DFT results

compound	symmetry	method	remark	mixing enthalpy with respect to Fm-3m MnFe2Si and Fm-3m MnFe2Ge [meV per atom]
Mn3Fe6SiGe2	Immm	r2SCAN	doubtful: it includes the strain energy of another functional's geometry	17.47